bond-breaking step H2O* → OH* + H* on oxygen-precovered molybdenum (110), 10.7 O nm⁻², 1.12 nm² cell | harmonic transition-state theory on rev-vdW-DF2 (remark: this method missed its lab check on clean surfaces' barriers; the layer rearranges into a lower form than its reference; the layer has a lower arrangement that the search missed; counts from the reactant's rearranged layer) | log10 of the forward rate constant in s⁻¹ at 200 °C: 6.1 | log10 of the forward rate constant in s⁻¹ at 300 °C: 7.3 | log10 of the forward rate constant in s⁻¹ at 400 °C: 8.1 | log10 of the backward rate constant in site⁻¹ s⁻¹ at 300 °C and unit coverages: -1.8
the reaction Ru(Me-amd)2(CO)2* → Ru(Me-amd)2(CO)* + CO* on Ru(0001) precovered with 10.1 H per nm², 1.59 nm² cell, Me-amd: N,N'-dimethylacetamidinate | harmonic transition-state theory on rev-vdW-DF2 (remark: this method missed its lab check on clean surfaces' barriers; the search may have missed a lower arrangement of the layer; may be too fast, as any rise to the separated fragments isn't counted) | log10 of the forward rate constant in s⁻¹ at 200 °C: 9.0 | log10 of the forward rate constant in s⁻¹ at 300 °C: 9.5 | log10 of the forward rate constant in s⁻¹ at 400 °C: 9.9